Simulation summary

DFT-r2SCAN run on orthorhombic Ag₂V₃TeS₆ in #38 finished: electron occupation of the 5p subshell per tellurium atom = 4.2, occupied Te 5p band center relative to the Fermi level = -2.90 eV, electron occupation of the 3p subshell per sulfur atom = 4.5, occupied S 3p band center relative to the Fermi level = -4.00 eV